{"formula": "low-density non-crystalline InGaZnO4 (mass density 5.53 g/cm³)", "case": "O atom (bonded to 1 In, 1 Ga and 1 Zn at 1.79 to 2.16 Å), defect-free, quenched sample 6", "xc": "r²SCAN with semicore states", "remark": "such values missed their lab check; a learned potential made the glass", "¹⁷O QCC (C_Q) [MHz]": -5.36}